compound, space group, case, method, median mean free path of heat-carrying phonons [nm], median heat-carrier speed [km s⁻¹], median relaxation time τ of the heat carriers [ps]
NaNiIO6, P312, at 300 K, r2SCAN, 39, 3.5, 12
CdV2(P2O7)2, P-1, at 600 kelvin, r2SCAN+U, 1.3, 2.4, 0.55
Mg3ZnO4, Cmmm, at 600 K, r2SCAN, 15, 4.7, 2.8
Na3ScBr6, P-31c, at 300 kelvin, r2SCAN+rVV10, 11, 1.3, 9.0
A-type Pr2O3, P-3m1, at 300 K, r2SCAN, 15, 3.1, 5.1
ScZr3Sb2, I4mm, at 300 kelvin, r2SCAN, 27, 2.5, 10
LaCo3Cr4O12, Im-3, at 300 kelvin, r2SCAN+U, 90, 4.0, 16
MgNiW2O8, P1, at 300 kelvin, r2SCAN+U, 38, 2.7, 12
TaRuAs, F-43m, at 600 kelvin, r2SCAN, 27, 2.6, 9.0
MgS (magnesium sulphide), P63mc, at 300 kelvin, r2SCAN, 60, 3.2, 17
Ce3FeAlS7, P63, at 300 kelvin, r2SCAN, 9.5, 2.2, 4.0
CsTbS2, R-3m, at 600 kelvin, r2SCAN+rVV10, 12, 2.0, 5.5
KSmP2S6, P21, at 600 kelvin, r2SCAN, 14, 2.1, 6.1
CaB6O10 (calcium hexaborate), P21/c, at 600 kelvin, r2SCAN, 2.8, 2.3, 1.7
SrAl2As2, R-3m, at 600 kelvin, r2SCAN+rVV10, 19, 2.5, 8.0
Gd2ZrO5, Cmcm, at 300 kelvin, r2SCAN, 61, 2.9, 18